Computed values

r2SCAN+rVV10 run on amorphous SiO2 with 4.1 OH per 100 Å² of surface, reaction O-[C3H9Si]* + Hf(MeCp)2Me2 → O-Hf(MeCp)2Me* + [C3H9Si]Me (Hf(MeCp)2Me2 = dimethylbis(methylcyclopentadienyl)hafnium) at a full inhibitor layer of (dimethylamino)trimethylsilane (bound by SiMe3(NMe2) + H* → SiC3H9* + C2H7N; 2.8 per nm²), supercell area of 1.45 nm² (remark: one patch of a glass that a learned potential made; the slab has a lower form) finished: Bader charge of the reacting O atom at the transition state = -1.62 e, Bader charge of the reacting Si atom at the transition state = 2.94 e, Bader charge of the reacting Hf atom at the transition state = 2.18 e, Bader charge of the reacting C atom at the transition state = -0.69 e
r2SCAN+rVV10 run on amorphous HfO2 with 6.7 OH per 100 Å² of surface, reaction O-H* + Hf(NMe2)4 → O-Hf(NMe2)3* + HNMe2 (Hf(NMe2)4 = tetrakis(dimethylamido)hafnium) at a full inhibitor layer of 1,3-dimethylimidazol-2-ylidene (bound by IMe + H* → C5H9N2*; 0.8 per nm²), supercell area of 1.19 nm² (remark: one patch of a glass that a learned potential made) finished: Bader charge of the reacting O atom at the transition state = -1.36 e, Bader charge of the reacting H atom at the transition state = 0.57 e, Bader charge of the reacting Hf atom at the transition state = 2.53 e, Bader charge of the reacting N atom at the transition state = -1.23 e